Within r²SCAN, the (110) surface of Li4YbMg4 (space group I4/mmm) (remark: on (110), next to Li, Mg and Yb) is found to have an energy of N2's fragments side by side in r2SCAN of -3.44 eV.